First-principles data

Calculations on L12 Cu₃Al in No. 221 with DFT-r2SCAN yield an adhesion work on the Zn(0001) surface (r2SCAN meta-GGA) of 1.73 J/m2, an interfacial energy with Zn(0001) (r2SCAN) of 0.14 J/m2 and a wetting ratio Wad/2γ with Zn(0001) (r²SCAN) of 2.22.

With DFT-r2SCAN, we obtain for hexagonal W₇C₃ in No. 173 (partner: Zn(0001), face: (0 0 1)) an adhesion work on the Zn(0001) surface (r2SCAN meta-GGA) of 2.88 J/m2 and a wetting ratio Wad/2γ with Zn(0001) (r²SCAN) of 3.69.